First-principles data

Q: What does r2SCAN give for double perovskite Sr$_2$GdRuO$_6$ (remark: without LO-TO splitting)?
A: The highest zone-center phonon frequency is 745 cm-1.